Calculated properties

According to r²SCAN's bands with HSE06's correction to the gap (with spin-orbit coupling), rhombohedral NdZnPO in R-3m, #166 (temperature: 600, doping: 20) (remark: 4f levels left out) has a calculated band gap (+) or band overlap (−) with spin–orbit coupling of 1.84 eV.

At the PBEsol, Reuss's bound at 300 K level, rock-salt TbSe in Fm-3m shows a bulk modulus in the Reuss approximation at 300 K calculated with the PBEsol functional of 85.7 GPa.

According to r2SCAN, trigonal CsRbK<sub>2</sub>(O<sub>2</sub>)<sub>2</sub> in P-3m1, #164 has a calculated band gap of 2.10 eV.

At the r2SCAN level, orthorhombic CaNiSi in Pnma, #62 shows a width of the energy window where the principal components of Re ε differ in sign of 0.00 eV, a CIELAB chroma C*<sub>ab</sub> of 4, a lightness L* of 68, a CIE a* of 1, a yellowness (b*) of -3 and a plasma energy (minimum over polarisation directions) of 3.37 eV.

At the r2SCAN level, Pt3In in I4/mmm shows an E<sub>f</sub> of -0.36 eV per atom.

At the HSE06 level, monoclinic InTeCl (indium telluride chloride) in C2/m, #12 shows a calculated smallest valence-to-conduction band separation at the same k-point of 1.70 eV.

According to r2SCAN, monoclinic Ca<sub>2</sub>YO<sub>3</sub> in C2/m, #12 has a width of the transparency window above the lowest plasmon of 3.14 eV, a width of the energy window where the principal components of Re ε differ in sign of 0.00 eV, a CIELAB chroma C*<sub>ab</sub> of 80, a lightness L* of 80, a CIE a* of -5 and a yellowness (b*) of 79.

According to PBEsol, tetragonal Ru<sub>2</sub>PtBe in P4mm, #99 has a magnetic moment of 0.00 μ_B/atom.

At the DD-r²SCANH with spin-orbit coupling level, rhombohedral SrGeF in R-3m, #166 shows a DD-r2SCANH minimum direct gap minus fundamental gap of 0.00 eV.

According to HSE06, monoclinic Rb<sub>2</sub>WO<sub>2</sub>F<sub>4</sub> in Cm, #8 has a calculated band gap of 5.87 eV.

According to r²SCAN+rVV10, Ca4In2N in Cmmm has an E<sub>f</sub> of -0.82 eV per atom.

According to r²SCAN+rVV10, orthorhombic Rb<sub>2</sub>PdC<sub>2</sub> in Pbcn, #60 has a magnetic moment of 0.00 μ_B/atom.